DFT-r2SCAN run on CCaGeRu₂ in Cmcm, #63 finished: interband imaginary permittivity ε″ at 3 eV = 13, interband imaginary permittivity ε″ at 5 eV = 7.0
DFT-r2SCAN run on Ca2Pt5Si2 in P4/mmm finished: interband imaginary permittivity ε″ at 0.5 eV = 40, interband imaginary permittivity ε″ at 0.75 eV = 44, interband imaginary permittivity ε″ at 1 eV = 39, interband imaginary permittivity ε″ at 1.25 eV = 39, interband imaginary permittivity ε″ at 1.5 eV = 39, interband imaginary permittivity ε″ at 2 eV = 29
DFT-r2SCAN run on intermetallic Pd₅Au₂Zn in I4/mmm, #139 finished: interband imaginary permittivity ε″ at 3 eV = 11, interband imaginary permittivity ε″ at 5 eV = 5.2
DFT-r2SCAN run on Y2AcS4 in Cmcm finished: interband imaginary permittivity ε″ at 3 eV = 0.37, interband imaginary permittivity ε″ at 5 eV = 6.4
DFT-r2SCAN run on intermetallic Mg₂Pd₄In₃ in P3̄m1, #164 finished: interband imaginary permittivity ε″ at 3 eV = 9.5, interband imaginary permittivity ε″ at 5 eV = 6.0
r2SCAN+rVV10 run on intermetallic La₂NiBi₄ in P4̄m2, #115 finished: interband imaginary permittivity ε″ at 0.5 eV = 82, interband imaginary permittivity ε″ at 0.75 eV = 45, interband imaginary permittivity ε″ at 1 eV = 22, interband imaginary permittivity ε″ at 1.25 eV = 13, interband imaginary permittivity ε″ at 1.5 eV = 8.9, interband imaginary permittivity ε″ at 2 eV = 7.9
DFT-r2SCAN run on La3MgZn2 in P4/mmm finished: interband imaginary permittivity ε″ at 0.5 eV = 63, interband imaginary permittivity ε″ at 0.75 eV = 33, interband imaginary permittivity ε″ at 1 eV = 33, interband imaginary permittivity ε″ at 1.25 eV = 36, interband imaginary permittivity ε″ at 1.5 eV = 30, interband imaginary permittivity ε″ at 2 eV = 21
DFT-r2SCAN run on Mg₂Pt₈Sb (magnesium platinum antimonide) in P4/mmm, #123 finished: interband imaginary permittivity ε″ at 0.5 eV = 66, interband imaginary permittivity ε″ at 0.75 eV = 32, interband imaginary permittivity ε″ at 1 eV = 33, interband imaginary permittivity ε″ at 1.25 eV = 53, interband imaginary permittivity ε″ at 1.5 eV = 55, interband imaginary permittivity ε″ at 2 eV = 29
DFT-r2SCAN run on intermetallic Ti₄NbMn₅ in P4/mmm, #123 finished: interband imaginary permittivity ε″ at 0.5 eV = 64, interband imaginary permittivity ε″ at 0.75 eV = 47, interband imaginary permittivity ε″ at 1 eV = 38, interband imaginary permittivity ε″ at 1.25 eV = 28, interband imaginary permittivity ε″ at 1.5 eV = 24, interband imaginary permittivity ε″ at 2 eV = 21
DFT-r2SCAN run on Sc6SnS4 in Cmcm finished: interband imaginary permittivity ε″ at 0.5 eV = 82, interband imaginary permittivity ε″ at 0.75 eV = 44, interband imaginary permittivity ε″ at 1 eV = 30, interband imaginary permittivity ε″ at 1.25 eV = 25, interband imaginary permittivity ε″ at 1.5 eV = 19, interband imaginary permittivity ε″ at 2 eV = 6.9
DFT-r2SCAN run on intermetallic LaLuNi₂Al₄ in Amm2, #38 finished: interband imaginary permittivity ε″ at 3 eV = 14, interband imaginary permittivity ε″ at 5 eV = 8.7
DFT-r2SCAN run on TiTa₂AlC₂ (titanium tantalum aluminum carbide) in P6₃/mmc, #194 finished: interband imaginary permittivity ε″ at 0.5 eV = 24, interband imaginary permittivity ε″ at 0.75 eV = 21, interband imaginary permittivity ε″ at 1 eV = 22, interband imaginary permittivity ε″ at 1.25 eV = 22, interband imaginary permittivity ε″ at 1.5 eV = 18, interband imaginary permittivity ε″ at 2 eV = 23
DFT-r2SCAN run on YIrB₄ (yttrium iridium boride) in I4/mmm, #139 finished: interband imaginary permittivity ε″ at 0.5 eV = 18, interband imaginary permittivity ε″ at 0.75 eV = 21, interband imaginary permittivity ε″ at 1 eV = 14, interband imaginary permittivity ε″ at 1.25 eV = 14, interband imaginary permittivity ε″ at 1.5 eV = 12, interband imaginary permittivity ε″ at 2 eV = 14
DFT-r2SCAN run on TmPdAs (thulium palladium arsenide) in Pnma, #62 finished: interband imaginary permittivity ε″ at 3 eV = 15, interband imaginary permittivity ε″ at 5 eV = 8.4
DFT-r2SCAN run on intermetallic Y₂In₃Ga₂ in Cmmm, #65 finished: interband imaginary permittivity ε″ at 0.5 eV = 56, interband imaginary permittivity ε″ at 0.75 eV = 36, interband imaginary permittivity ε″ at 1 eV = 38, interband imaginary permittivity ε″ at 1.25 eV = 39, interband imaginary permittivity ε″ at 1.5 eV = 31, interband imaginary permittivity ε″ at 2 eV = 22
DFT-r2SCAN run on TiMnFeSi (titanium manganese iron silicide) in F4̄3m, #216 finished: interband imaginary permittivity ε″ at 3 eV = 25, interband imaginary permittivity ε″ at 5 eV = 12
DFT-r2SCAN run on Ca₂Rh₅GaB₂ (calcium rhodium gallium boride) in P4/mbm, #127 finished: interband imaginary permittivity ε″ at 0.5 eV = 72, interband imaginary permittivity ε″ at 0.75 eV = 35, interband imaginary permittivity ε″ at 1 eV = 26, interband imaginary permittivity ε″ at 1.25 eV = 17, interband imaginary permittivity ε″ at 1.5 eV = 14, interband imaginary permittivity ε″ at 2 eV = 16
DFT-r2SCAN run on C14 Al₂Hf in P6₃/mmc, #194 finished: interband imaginary permittivity ε″ at 3 eV = 22, interband imaginary permittivity ε″ at 5 eV = 9.8
DFT-r2SCAN run on B₃₆CLi₃Si₉ in R3m, #160 finished: interband imaginary permittivity ε″ at 0.5 eV = 21, interband imaginary permittivity ε″ at 0.75 eV = 11, interband imaginary permittivity ε″ at 1 eV = 7.7, interband imaginary permittivity ε″ at 1.25 eV = 4.4, interband imaginary permittivity ε″ at 1.5 eV = 2.9, interband imaginary permittivity ε″ at 2 eV = 2.0
DFT-r2SCAN run on Ba2PdAg2 in C2/m finished: interband imaginary permittivity ε″ at 3 eV = 7.4, interband imaginary permittivity ε″ at 5 eV = 3.1
DFT-r2SCAN run on La₄CuN (lanthanum copper nitride) in Pmmn, #59 finished: interband imaginary permittivity ε″ at 0.5 eV = 63, interband imaginary permittivity ε″ at 0.75 eV = 42, interband imaginary permittivity ε″ at 1 eV = 29, interband imaginary permittivity ε″ at 1.25 eV = 24, interband imaginary permittivity ε″ at 1.5 eV = 17, interband imaginary permittivity ε″ at 2 eV = 14
DFT-r2SCAN run on intermetallic Ta₄MoRh in P4/mmm, #123 finished: interband imaginary permittivity ε″ at 3 eV = 18, interband imaginary permittivity ε″ at 5 eV = 14
DFT-r2SCAN run on Zr₂Co₅B₄ (zirconium cobalt boride) in Fmmm, #69 finished: interband imaginary permittivity ε″ at 0.5 eV = 46, interband imaginary permittivity ε″ at 0.75 eV = 32, interband imaginary permittivity ε″ at 1 eV = 37, interband imaginary permittivity ε″ at 1.25 eV = 34, interband imaginary permittivity ε″ at 1.5 eV = 27, interband imaginary permittivity ε″ at 2 eV = 22
DFT-r2SCAN run on BaMg9Pt2 in I41/amd finished: interband imaginary permittivity ε″ at 3 eV = 8.0, interband imaginary permittivity ε″ at 5 eV = 3.0
r2SCAN+rVV10 run on intermetallic SrSnBi₂ in P4/mmm, #123 finished: interband imaginary permittivity ε″ at 0.5 eV = 84, interband imaginary permittivity ε″ at 0.75 eV = 52, interband imaginary permittivity ε″ at 1 eV = 45, interband imaginary permittivity ε″ at 1.25 eV = 37, interband imaginary permittivity ε″ at 1.5 eV = 27, interband imaginary permittivity ε″ at 2 eV = 15
DFT-r2SCAN run on Ru₂Si (ruthenium silicide) in Pnma, #62 finished: interband imaginary permittivity ε″ at 3 eV = 20, interband imaginary permittivity ε″ at 5 eV = 8.8
DFT-r2SCAN run on Sc2Ni4GaSi3 in P-4m2 finished: interband imaginary permittivity ε″ at 0.5 eV = 61, interband imaginary permittivity ε″ at 0.75 eV = 40, interband imaginary permittivity ε″ at 1 eV = 29, interband imaginary permittivity ε″ at 1.25 eV = 17, interband imaginary permittivity ε″ at 1.5 eV = 12, interband imaginary permittivity ε″ at 2 eV = 10
DFT-r2SCAN run on L12 Cu3Ag in Pm-3m finished: interband imaginary permittivity ε″ at 3 eV = 6.0, interband imaginary permittivity ε″ at 5 eV = 4.9
DFT-r2SCAN run on Ta₃Cr₃C (tantalum chromium carbide) in Fd3̄m, #227 finished: interband imaginary permittivity ε″ at 0.5 eV = 72, interband imaginary permittivity ε″ at 0.75 eV = 89, interband imaginary permittivity ε″ at 1 eV = 53, interband imaginary permittivity ε″ at 1.25 eV = 38, interband imaginary permittivity ε″ at 1.5 eV = 31, interband imaginary permittivity ε″ at 2 eV = 35
DFT-r2SCAN run on intermetallic SmCoGa₅ in P4/mmm, #123 finished: interband imaginary permittivity ε″ at 0.5 eV = 32, interband imaginary permittivity ε″ at 0.75 eV = 31, interband imaginary permittivity ε″ at 1 eV = 29, interband imaginary permittivity ε″ at 1.25 eV = 25, interband imaginary permittivity ε″ at 1.5 eV = 24, interband imaginary permittivity ε″ at 2 eV = 24
DFT-r2SCAN run on intermetallic Sr₂IrCuGa₄ in Amm2, #38 finished: interband imaginary permittivity ε″ at 3 eV = 9.7, interband imaginary permittivity ε″ at 5 eV = 5.5
r2SCAN+U run on CrRuO₄ (chromium ruthenium oxide) in I4₁md, #109 finished: interband imaginary permittivity ε″ at 0.5 eV = 1.4, interband imaginary permittivity ε″ at 0.75 eV = 9.8, interband imaginary permittivity ε″ at 1 eV = 12, interband imaginary permittivity ε″ at 1.25 eV = 13, interband imaginary permittivity ε″ at 1.5 eV = 11, interband imaginary permittivity ε″ at 2 eV = 6.4